First-principles data

Crystal, Space group, Method, Volume per atom [Å³ per atom]
BaAu₂Se₂, #141, r²SCAN+rVV10, 28.9